Calculated properties

1. InCr3O4Cl4 in Pmm2, sheet, 1 layer: r²SCAN+rVV10 highest spin magnetic moment among all atomic sites 2.493 μ_B
2. NaCrS₂(11-20) surface in P-3m1, thickness t = 5.3 Å: DFT (PBEsol) highest spin magnetic moment among all atomic sites 2.691 μ_B
3. Rb2GeSe3 in C2/m, I substituting for Se (site 1 of 3), 16.7% I: DFT (r2SCAN) highest spin magnetic moment among all atomic sites 0.211 μ_B
4. W2TiVO8 in Immm: HSE06+D3(BJ)-ATM (remark: not the ground state) highest spin magnetic moment among all atomic sites 1.511 μ_B